Computed values

compound	symmetry	case	functional	remark	result
Hg7Se5Te2	R3m, #160	+1.5% (0001) biaxial strain	PET-OMAD-S+D3(BJ) (machine-learned potential)	-	energy relative to the unstrained cell 3.126 meV/atom; mean in-plane stress, positive in tension 1.139 GPa
ScHfCoNi	F-43m, #216	+2.25% shear deformation between [001] and [110]	MACE-MPA-0 (machine-learned potential)	-	energy relative to the unstrained cell 1.225 meV/atom; shear stress 1.108 GPa
CaSn4Se5	R-3m, #166	+3.6% shear deformation between [0001] and [11-20]	PET-OMAD-S (machine-learned potential)	-	energy relative to the unstrained cell 4.741 meV/atom; shear stress 1.602 GPa
CaCuO2	Cmmm, #65	biaxially strained by +3% in the (010) plane, cell otherwise fixed	HSE06	-	energy relative to the unstrained cell 18.80 meV/atom; mean in-plane stress, positive in tension 8.008 GPa
ordered Cs1.5Rb1.5Bi	P3m1, #156	biaxially strained by +1.6% in the (0001) plane, cell otherwise fixed	PET-OMAD-S (machine-learned potential)	-	energy relative to the unstrained cell 1.971 meV/atom; mean in-plane stress, positive in tension 0.355 GPa
ordered Ta0.5Nb0.5MnNi2	P4/mmm, #123	[001] axis strained uniaxially by -0.5%	MACE-MPA-0 (machine-learned potential)	-	energy relative to the unstrained cell 0.135 meV/atom; uniaxial stress, positive in tension -0.728 GPa
K4Na2SbBi	P-6m2, #187	-3.6% [1-100] uniaxial strain, lateral dimensions fixed	PBEsol	-	energy relative to the unstrained cell 5.604 meV/atom; uniaxial stress, positive in tension -1.284 GPa
AlSiO3	P-31m, #162	+2% [1-100] uniaxial strain, lateral dimensions fixed	SevenNet-l3i5+D3(BJ) (machine-learned potential)	-	energy relative to the unstrained cell 4.463 meV/atom; uniaxial stress, positive in tension 6.358 GPa
LaTaO4	Pbca, #61	biaxially strained by +2.4% in the (001) plane, cell otherwise fixed	PET-OMAD-S (machine-learned potential)	doubtful	energy relative to the unstrained cell 17.45 meV/atom; mean in-plane stress, positive in tension 7.475 GPa
ordered Cs0.5K0.5CuC2	P4/mmm, #123	+1.5% (001) biaxial strain	PBEsol	-	energy relative to the unstrained cell 1.141 meV/atom; mean in-plane stress, positive in tension 0.568 GPa
ordered Hg0.75Zn0.25S0.5Te0.5	P3m1, #156	+2.4% (0001) biaxial strain	PBEsol	-	energy relative to the unstrained cell 8.113 meV/atom; mean in-plane stress, positive in tension 1.921 GPa
MgCd2Zn3Te6	Cm, #8	biaxially strained by -2.25% in the (010) plane, cell otherwise fixed	PET-OMat-S (machine-learned potential)	-	energy relative to the unstrained cell 9.544 meV/atom; mean in-plane stress, positive in tension -2.197 GPa
ordered PbSe0.5S0.5	P4/mmm, #123	+3% shear deformation between [001] and [110]	r2SCAN+rVV10	-	energy relative to the unstrained cell 1.439 meV/atom; shear stress 0.557 GPa
Pd7Al	I4/mmm, #139	+1.6% (001) biaxial strain	MEAM (force field)	-	energy relative to the unstrained cell 5.210 meV/atom; mean in-plane stress, positive in tension 3.900 GPa
Co5Cu	P2/m	-1.5% biaxial strain in the (010) plane	PBEsol	doubtful	energy relative to the unstrained cell 6.306 meV/atom
L12 Fe3Pt	-	+4.5% [110] uniaxial strain, lateral dimensions fixed	MACE-MPA-0 (machine-learned potential)	-	energy relative to the unstrained cell 19.98 meV/atom; uniaxial stress, positive in tension 10.46 GPa
ordered Hg0.6Zn0.4S	R3m, #160	+1% (11-20) biaxial strain	MACE-MPA-0+D3(BJ) (machine-learned potential)	-	energy relative to the unstrained cell 1.419 meV/atom; mean in-plane stress, positive in tension 0.977 GPa
Ti2Cu3	I4/mmm, #139	-0.5% (001) biaxial strain	EAM (force field)	-	energy relative to the unstrained cell 0.103 meV/atom; mean in-plane stress, positive in tension -0.256 GPa
AgFeSnSe4	Imma	-1% biaxial strain in the (001) plane	SevenNet-0 (machine-learned potential)	-	energy relative to the unstrained cell 0.671 meV/atom; mean in-plane stress, positive in tension -0.456 GPa
Nb4W2Mo3	P-3m1, #164	-1% (0001) biaxial strain	PET-OMat-S (machine-learned potential)	-	energy relative to the unstrained cell 2.751 meV/atom; mean in-plane stress, positive in tension -2.608 GPa
Pb5GeO8	P-1, #2	+2% (001) biaxial strain	rev-vdW-DF2	-	energy relative to the unstrained cell 4.688 meV/atom; mean in-plane stress, positive in tension 2.359 GPa
ordered In0.125Al0.875As0.875P0.125	Cm, #8	+1.5% (100) biaxial strain	SevenNet-0 (machine-learned potential)	-	energy relative to the unstrained cell 4.328 meV/atom; mean in-plane stress, positive in tension 1.900 GPa
tetradymite Bi2Te2S	-	+6.75% shear deformation between [1-100] and [0001]	r2SCAN+D3(BJ)	-	energy relative to the unstrained cell 4.855 meV/atom; shear stress 0.538 GPa
GaAl4N5	I-4	+1% uniaxial strain along [110]	PBEsol	-	energy relative to the unstrained cell 0.768 meV/atom; uniaxial stress, positive in tension 2.409 GPa